wurtzite GaN (P63mc), F on N's site, charge +1, spin 1/2, about Cs symmetry, nucleus: Ga with 4 N at 1.94 to 1.95 Å, 3.13 Å from the atom with the most spin, mean of 2 alike | HSE06 (remark: this charge is never the stable one; the isotropic part lacks core polarization) | principal ⁶⁹Ga hyperfine value (smallest in size): 62.8 MHz | principal ⁶⁹Ga hyperfine value (middle in size): 63.3 MHz | principal ⁶⁹Ga hyperfine value (largest in size): 72.0 MHz
IGZO (P2/m, no. 10), Ga self-interstitial (Gaᵢ), Ga and Zn ordered in rows, charge +2, spin 1/2, about Cs symmetry, nucleus: Ga with 5 O at 1.86 to 2.03 Å, 4.85 Å from the atom with the most spin | HSE06 (remark: this charge is never the stable one; the isotropic part lacks core polarization) | principal ⁶⁹Ga hyperfine value (smallest in size): 43.4 MHz | principal ⁶⁹Ga hyperfine value (middle in size): 43.6 MHz | principal ⁶⁹Ga hyperfine value (largest in size): 46.7 MHz
beta-gallium oxide (C2/m, no. 12), N–N complex (N(O)–N(O)), charge -1, spin 1/2, on the O site with 3 Ga at a mean 1.87 Å and the O site with 3 Ga at a mean 1.87 Å, about C2h symmetry, nucleus: Ga with 1 N at 1.90 Å and 5 O at 1.97 to 2.15 Å, 1.9 Å from the atom with the most spin, mean of 2 alike | HSE06 (remark: this charge is never the stable one; the isotropic part lacks core polarization) | principal ⁶⁹Ga hyperfine value (smallest in size): -78.7 MHz | principal ⁶⁹Ga hyperfine value (middle in size): -84.2 MHz | principal ⁶⁹Ga hyperfine value (largest in size): -84.4 MHz